Computed values

| crystal | case | functional | remark | result |
|---|---|---|---|---|
| Co replacing Ru at the Σ9 (221) symmetric tilt boundary about [1-10] in CsCl-type RuAl | one solute atom per 0.80 nm² | PBEsol | not checked against measurements; the fracture surfaces are metastable | change in ideal work of separation per segregant atom, Rice-Wang thermodynamic model, segregant at its most favourable site on either fracture surface (negative if embrittling) -0.85 eV |
| Nb at the coincidence interface of Cu(111) with bcc Ta(110) | one solute atom per 0.78 nm², matched at 14:10 surface cells, rotated by 10.2°, Ta strained by 3.1% and -2.7% | PBEsol | the same calculation in r2SCAN missed its lab check; an idealized interface, with no sites tried inside the Ta; the conductor would break within itself first | free-surface minus interface segregation energy per solute atom (Rice-Wang, negative = embrittling), with the solute on the Cu fracture surface 0.58 eV |
| Mn substituted at Ni sites of the NiAl(110)/graphene bilayer coincidence interface | one solute atom per 1.04 nm², matched at 9:20 surface cells, rotated by 30°, graphene strained by 0.8% and -1.2% | rev-vdW-DF2 | the same calculation in r2SCAN missed its lab check; an idealized interface, with no sites tried inside the graphene | Δ(2γ_int) per solute atom in the Rice-Wang model, solute on the NiAl fracture surface (negative = embrittling) 0.01 eV |
| Ag solute at the Σ5(210)[001] STGB in bcc W | one solute atom per 0.90 nm² | RPBE | only its sign in r2SCAN was checked against measurements | ΔW_sep per solute atom (Rice-Wang), as-cleaved solute site, negative for embrittlement -0.50 eV |